First-principles data

Q: What does r2SCAN give for CGe [P3m1]?
A: The m$_e$* is 0.42 m_0.

Q: What does PBEsol give for BaHfO$_6$SnSr [P4/nmm]?
A: The m$_e$* is 0.31 m_0.

Q: What does LDA give for ordered GaP$_{0.5}$As$_{0.5}$ [P3m1]?
A: The m$_e$* is 0.17 m_0.

Task: estimate the PBE result for K5AgS3 [P-62m] (+1.5% biaxial strain in the (0001) plane, other dimensions held).
Answer: m$_e$* 0.31 m_0

Q: What does PBE give for Sc2InGaO6 [Cm]?
A: The m$_e$* is 0.45 m_0.

Task: estimate the PBEsol result for ordered GaP$_{0.25}$As$_{0.5}$Sb$_{0.25}$ [Pmm2] (remark: doubtful: the gap is so narrow that the bands may be inverted).
Answer: m$_e$* 0.03 m_0

Q: What does PBEsol give for SiC3 [Imm2] (+3% uniaxial strain along [100], other dimensions held) (remark: doubtful)?
A: The m$_e$* is 0.45 m_0.

Q: What does PBEsol give for ordered PbHf$_{0.5}$Ti$_{0.5}$O$_3$ [P4/mmm] (remark: doubtful)?
A: The m$_e$* is 0.72 m_0.

Q: What does r2SCAN+D3(BJ) give for ordered GaSe$_{0.5}$S$_{0.5}$ [R3m] (applied [1$\bar{1}$00]–[0001] shear of +3.38%) (remark: doubtful)?
A: The m$_e$* is 0.40 m_0.

Task: estimate the r2SCAN result for O$_6$Pb$_2$SnZr [Amm2] (ε$_{biax}$ = -2.25% in the (100) plane).
Answer: m$_e$* 0.31 m_0

Task: estimate the r2SCAN result for CoSiV [F$\bar{4}$3m].
Answer: m$_e$* 0.38 m_0

Q: What does PBEsol give for InN$_6$Sc$_2$Y$_3$ [Pm] (applied [100]–[010] shear of +3.6%)?
A: The m$_e$* is 0.24 m_0.